{"formula": "B3P2Sb", "sg": "Cc", "xc": "DFT-LDA", "hole eff. mass (directional harmonic avg.) [m_0]": 0.302}
{"formula": "In4P3As", "sg": "Amm2", "xc": "PBE0", "calculated Eg [eV]": 1.79}
{"formula": "CuORb", "sg": "I4/mmm", "xc": "r2SCAN meta-GGA", "enthalpy of formation [eV atom⁻¹]": -1.08}
{"formula": "FeNi2Pt3", "sg": "Pmmm", "xc": "DFT (PBE)", "enthalpy of formation [eV atom⁻¹]": -0.15}
{"formula": "ordered TaSi0.5Ge0.5", "sg": "Immm", "xc": "PET-OMAD-S (machine-learned potential)", "enthalpy of formation [eV atom⁻¹]": -0.20}
{"formula": "Cl6TiZn", "sg": "R-3", "xc": "DFT (PBEsol)", "enthalpy of formation [eV atom⁻¹]": -1.36}
{"formula": "MgO4V2", "sg": "I41/a", "xc": "PBE+U", "net spin moment [μB/atom]": 0.57}
{"formula": "actinium dihydride", "sg": "Fm-3m", "xc": "LDA+SOC", "volume [Å3/atom]": 16.2}
{"formula": "2H delafossite copper indium oxide", "case": "under biaxial strain of -1.6% in the (11-20) plane", "xc": "DFT (PBEsol)", "remark": "doubtful", "hole eff. mass (directional harmonic avg.) [m_0]": 2.371}
{"formula": "ordered CdSe0.8Te0.2", "sg": "I-4m2", "xc": "PET-OMat-S+D3(BJ) (machine-learned potential)", "remark": "without LO-TO splitting", "highest optical phonon frequency at Γ [1/cm]": 191}
{"formula": "ordered Bi2Te0.5Se2.5", "case": "freestanding sheet", "xc": "DFT (PBE)", "remark": "doubtful: it includes the strain energy of another functional's geometry", "enthalpy of formation [eV atom⁻¹]": -0.35}
{"formula": "CdPbSe2", "sg": "P4/mmm", "xc": "PET-OMat-S (machine-learned potential)", "bulk modulus [GPa]": 48}
{"formula": "Hg3P2", "sg": "Pn-3m", "xc": "DFT-LDA", "remark": "without LO-TO splitting", "highest optical phonon frequency at Γ [1/cm]": 231}
{"formula": "Al2GaInN4", "sg": "Pm", "xc": "DFT (PBE)", "hole eff. mass (directional harmonic avg.) [m_0]": 0.544}
{"formula": "K2Li2Se3Te", "sg": "P3m1", "case": "pressurized to 0.5 GPa", "xc": "PET-OMat-S (machine-learned potential)", "volume [Å3/atom]": 29.0}
{"formula": "zirconium oxide", "sg": "Pbcn", "xc": "r2SCAN meta-GGA", "electron band mass [m_0]": 1.57}
{"formula": "NbO5Ta", "sg": "Pmn21", "case": "under biaxial strain of -3% in the (001) plane", "xc": "DFT (PBEsol)", "volume [Å3/atom]": 13.4}
{"formula": "Na5MnO4", "sg": "Pmn21", "xc": "PBE+U", "a-axis length [Å]": 7.884, "b-axis length [Å]": 6.064, "cell length c [Å]": 5.879}
{"formula": "ordered Ge0.5Si0.5O2", "sg": "P21/c", "case": "in the SnSiO4 lattice", "xc": "DFT (PBEsol)", "calculated Eg [eV]": 0.47}
{"formula": "ordered W0.5Mo0.5Co3", "sg": "P-6m2", "case": "pressurized to 5 GPa", "xc": "PET-OMat-S (machine-learned potential)", "volume [Å3/atom]": 11.3}
{"formula": "ordered Cd0.5Mg0.5S", "sg": "R3m", "case": "under biaxial strain of +1% in the (0001) plane", "xc": "GLLB-SC", "calculated direct band gap [eV]": 3.473}
{"formula": "AlB2-type tantalum diboride", "case": "under biaxial strain of +0.75% in the (0001) plane", "xc": "DFT (PBE)", "a-axis length [Å]": 3.121, "cell length c [Å]": 3.305, "ρ [g/cm3]": 12.07, "mean NN distance [Å]": 2.016, "minimum first-shell distance around Ta [Å]": 2.445, "maximum first-shell Ta–neighbour separation r_max [Å]": 2.445, "experimental value": "unstrained TaB2 (AlB2 type, P6/mmm): a = 3.088 Å (X-ray diffraction); unstrained TaB2 (P6/mmm): density = 12.38 g/cm³"}
{"formula": "As3In6P2Sb", "sg": "P3m1", "xc": "PET-OMAD-S (machine-learned potential)", "volume [Å3/atom]": 22.6}
{"formula": "Ag4O5Te", "sg": "P-1", "xc": "DFT (PBEsol)", "ρ [g/cm3]": 7.669, "mean NN distance [Å]": 2.058, "a-axis length [Å]": 6.021, "b-axis length [Å]": 6.247, "cell length c [Å]": 8.438}
{"formula": "AlGaIn2N4", "sg": "Cm", "case": "under +2.25% shear between [010] and [100]", "xc": "TPSS", "electron band mass [m_0]": 0.09}
{"formula": "nickel difluoride", "sg": "P42/mnm", "case": "in the VF2 lattice", "xc": "PBE+U", "largest local spin magnetic moment μ_spin [μ_B]": 1.845, "experimental value": "unstrained NiF2 (tetragonal, P42/mnm): ordered moment = 2 μB (for Ni, 23 K)"}
{"formula": "Ba3O9Pb2Zr", "sg": "P-3m1", "case": "in the Ba3ZrTi2O9 lattice", "xc": "r2SCAN meta-GGA", "stiffness matrix element C33 [GPa]": 375.2, "stiffness matrix element C44 [GPa]": 134.5}
{"formula": "ordered PbSe0.75S0.25", "sg": "Pm-3m", "xc": "optB88-vdW", "Hill-averaged Poisson ratio": 0.264, "longitudinal sound speed in the polycrystalline material [km s⁻¹]": 3.397, "transverse sound velocity vt of the polycrystalline aggregate [km s⁻¹]": 1.923, "Debye temperature from elastic constants [K]": 205.3}
{"formula": "Li2MgO6Si2", "sg": "R-3", "case": "pressurized to 3 GPa", "xc": "DFT (PBE)", "volume [Å3/atom]": 9.9}
{"formula": "LiMnSeTe", "sg": "Cm", "xc": "DFT (PBEsol)", "a-axis length [Å]": 7.765, "b-axis length [Å]": 3.308, "cell length c [Å]": 8.127, "ρ [g/cm3]": 4.630, "mean NN distance [Å]": 2.506, "lattice angle β of the conventional cell [deg]": 112.7}
{"formula": "AuCu7O4", "sg": "C2/m", "xc": "PBE+D3(BJ)", "remark": "doubtful: it includes the strain energy of another functional's geometry", "enthalpy of formation [eV atom⁻¹]": -0.26}
{"formula": "tetragonal diiron arsenide", "sg": "P4/nmm", "case": "under biaxial strain of +1.5% in the (001) plane", "xc": "r2SCAN meta-GGA", "N(E) within ~0.2 eV of EF [states/eV per atom]": 0.676, "spin polarization around the Fermi energy [%]": -35.09, "largest local spin magnetic moment μ_spin [μ_B]": 2.923, "experimental value": "unstrained Fe2As (P4/nmm): ordered moment = 2.05 μB (for Fe, 290 K, Fe II site)"}